Formula & Space group & Case & Method & Result \\
\hline
NiPd5 (110) & P4/mmm, tetragonal & film thickness 3.8 Å & HISS & work function 4.84 eV \\
HfNb2P & Cmcm & Ti substituting for Hf, 1 in 6 & MACE-MPA-0 (machine-learned potential) & substitution energy 0.27 eV \\